First-principles data

Compound & Symmetry & Case & Theory & Remark & Seebeck coefficient at 900 K (doping 1e+18 per cm³) [μV/K] & Seebeck coefficient at 900 K (doping 1e+19 per cm³) [μV/K] & Seebeck coefficient at 900 K (doping 1e+20 per cm³) [μV/K] & Seebeck coefficient at 900 K (doping 1e+21 per cm³) [μV/K] \\
\hline
hexagonal Ta$_3$SnS$_6$ & P6$_3$/mcm & holes & HSE06 + spin-orbit coupling & - & 28 & 28 & 27 & 21 \\
Rb2(N3)I & P4/mbm & holes & HSE06 + spin-orbit coupling & - & 791 & 592 & 394 & 195 \\
rhombohedral As$_2$Te$_2$S & R$\bar{3}$m & holes & r2SCAN + spin-orbit coupling & The undoped crystal's own electrons and holes change the coefficient by 10 μV/K or more up to 10¹⁸ per cm³ at 600 K and up to 10¹⁹ at 900 K, and the second set's often at heavier doping and lower temperature too. Those values hang on the gap, and on giving electrons and holes the same relaxation time. r2SCAN usually makes a gap too narrow. HSE06 gives these bands a gap of 0.81 eV & 23 & 432 & 336 & 156 \\
tetragonal CuZrSiP & P4/nmm & holes & r2SCAN + spin-orbit coupling & The undoped crystal's own electrons and holes change the coefficient by 10 μV/K or more up to 10²¹ per cm³ at 300 K, up to 10²¹ at 600 K and up to 10²¹ at 900 K, and the second set's often at heavier doping and lower temperature too. Those values, of which some even have their sign reversed, hang on the overlap, and on giving electrons and holes the same relaxation time. r2SCAN can close a real gap. HSE06 gives these bands no gap & -16 & -16 & -16 & -9 \\
orthorhombic VLiCs$_2$O$_4$ & Cmc2$_1$ & conduction electrons & r2SCAN + spin-orbit coupling & The electrons are so heavy that they may hop rather than move in bands, which the calculation assumes & -829 & -630 & -432 & -232 \\
pyrochlore Pt$_2$Nd$_2$O$_7$ & - & holes & r2SCAN + spin-orbit coupling & The undoped crystal's own electrons and holes change the coefficient by 10 μV/K or more up to 10¹⁸ per cm³ at 900 K, and the second set's often at heavier doping and lower temperature too. Those values hang on the gap, and on giving electrons and holes the same relaxation time. r2SCAN usually makes a gap too narrow. In the DFT code and without spin-orbit coupling, HSE06 gives these bands a gap of 2.67 eV; The holes are so heavy that they may hop rather than move in bands, which the calculation assumes & 322 & 652 & 462 & 262 \\
NiAs-type BaO & P6$_3$/mmc & holes & HSE06 + spin-orbit coupling & - & 852 & 654 & 456 & 262 \\
orthorhombic AgCsBr$_2$ & Cmcm & holes & r2SCAN + spin-orbit coupling & - & 754 & 555 & 356 & 158 \\